Calculations on Ga-doped polar orthorhombic Hf0.5Zr0.5O2 (Pca2₁) with Ga on 6.25% of cation sites and charge-compensating vacancies on 1.56% of O sites (uniform cation-plane-crossing switching path through Pbcm (oxygen crosses), (001) film, ε_biax = 0%, one quasirandom Hf15Zr15Ga2O63 cell) with r²SCAN+rVV10 (remark: not checked against measurements) yield a switching barrier of 143.7 meV per formula unit, an energy of the reversed state relative to the start, with the dopants left in place of 7.7 meV per formula unit and a spontaneous polarization (half the charge switched along c) of 71.1 μC/cm².